Computed values

r2SCAN+rVV10 gives amorphous Ga₁₄Ge₁₈Se₆₈ (remark: a learned potential made the glass) a dens. of 4.283 g/cm³, an E-modulus of 17.450 GPa, an average coordination number of 2.757, a mean bond length ⟨d⟩ of 2.390 angstrom and a formation energy E_f of -0.301 eV per atom. r2SCAN+rVV10 gives amorphous Hf54Nb24Zr22 oxide (remark: a learned potential made the glass) a mass density ρm of 7.30 g/cm³.